Computed values

Calculations on a (100) slab of Ru1 Ti2 (I4/mmm) (film 7.6 angstroms in thickness) with vdW-DF-cx yield a density of states within about 0.2 eV of the Fermi level of 1.023 states/eV per atom. Calculations on a (101) slab of Pd4 Si4 Sr1 (I4/m) (film 8.0 angstroms in thickness) with PBEsol yield a density of states within about 0.2 eV of the Fermi level of 0.393 states/eV per atom. Calculations on a (100) slab of Mo1 Ru6 (C2/m) (film 8.4 angstroms in thickness) with WC yield a density of states within about 0.2 eV of the Fermi level of 1.128 states/eV per atom. Calculations on a (100) slab of In1 Ni2 U2 (P4/mbm) (film 11.2 angstroms in thickness) with BEEF-vdW yield a density of states within about 0.2 eV of the Fermi level of 2.246 states/eV per atom, a spin polarisation near the Fermi level of 60.89 % and a largest spin moment on one atom of 2.701 μB. Calculations on a (110) slab of Mo1 Nb5 (P4/mmm) (film 6.9 angstroms in thickness) with SOGGA yield a density of states within about 0.2 eV of the Fermi level of 1.104 states/eV per atom. Calculations on a sheet of NbS2 (R3m) (2 layers) with vdW-DF2 yield a density of states within about 0.2 eV of the Fermi level of 0.780 states/eV per atom. Calculations on a (11-20) slab of Al2 Ir1 La1 (R3m) (film 8.7 angstroms in thickness) with HISS+SOC yield a density of states within about 0.2 eV of the Fermi level of 0.406 states/eV per atom. With r2SCAN, we obtain for Co1 Ta5 (C2/m) (remark: doubtful: the cells may be in different spin or electronic states, so their differences needn't come from the stated change) a density of states within about 0.2 eV of the Fermi level of 0.654 states/eV per atom. With r2SCAN, we obtain for La5 Ru1 Se4 (I4/m) a density of states within about 0.2 eV of the Fermi level of 0.807 states/eV per atom. With r2SCAN, we obtain for a (110) slab of Fe5 Ni1 Pt4 (Pmmm) (film 4.3 angstroms in thickness) a density of states within about 0.2 eV of the Fermi level of 0.777 states/eV per atom and a largest spin moment on one atom of 3.366 μB. With HSE12s, we obtain for B19 TiPd (Pmma) a density of states within about 0.2 eV of the Fermi level of 0.826 states/eV per atom and a mean Fermi velocity of 4.186 10⁵ m/s. Calculations on a (001) slab of Hf1 N5 Ti2 V2 (I4/mmm) (film 10.6 angstroms in thickness) with r2SCAN+SOC yield a density of states within about 0.2 eV of the Fermi level of 0.603 states/eV per atom. Calculations on the (100) surface of Cu5Ge (C2/m) (15.3 Å film) with HSE12s yield a density of states within about 0.2 eV of the Fermi level of 0.189 states/eV per atom. Calculations on La1 Pt2 Zn2 (I4/mmm) with HISS yield a density of states within about 0.2 eV of the Fermi level of 0.356 states/eV per atom. With PBEsol, we obtain for a (10-11) slab of Ag2 Al3 (R-3m) (film 5.1 angstroms in thickness) a density of states within about 0.2 eV of the Fermi level of 0.286 states/eV per atom. With r2SCAN+D3(BJ), we obtain for an ultrathin sheet of Ge1 Se1 Te1 (P3m1) (4L) a density of states within about 0.2 eV of the Fermi level of 0.519 states/eV per atom. Calculations on a (100) slab of Ca1 Pd2 Sn1 (Pmmn) (film 11.4 angstroms in thickness) with r2SCAN+D3(BJ) yield a density of states within about 0.2 eV of the Fermi level of 0.411 states/eV per atom. With r2SCAN+SOC, we obtain for a (100) slab of Ag3 Pd1 (Pmmn) (film 4.7 angstroms in thickness) a density of states within about 0.2 eV of the Fermi level of 0.343 states/eV per atom. Calculations on a (100) surface slab of C4 Mo1 W3 (~7 Å thick ({11-20} of the parent hexagonal lattice), outermost Mo replaced by Nb) with PBEsol (remark: doubtful) yield a density of states within about 0.2 eV of the Fermi level of 0.468 states/eV per atom. Calculations on a (110) slab of Au4 Bi1 Pd4 (I4/mmm) (film 12.3 angstroms in thickness) with r2SCAN yield a density of states within about 0.2 eV of the Fermi level of 0.360 states/eV per atom. Calculations on a (001) slab of B1 InSe (film 14.5 angstroms in thickness) with r2SCAN yield a density of states within about 0.2 eV of the Fermi level of 0.417 states/eV per atom. With MGGAC, we obtain for the (110) surface of Ta4Ru (I4/m) (10.2 Å film) a density of states within about 0.2 eV of the Fermi level of 0.932 states/eV per atom. Calculations on the (110) surface of Y3Zn2Ga (P4/mmm) (9.9 Å film) with WC yield a density of states within about 0.2 eV of the Fermi level of 1.043 states/eV per atom. Calculations on the (11-20) surface of Pt2CuIn4 (R-3m) (6.4 Å film) with r2SCAN+SOC yield a density of states within about 0.2 eV of the Fermi level of 0.493 states/eV per atom.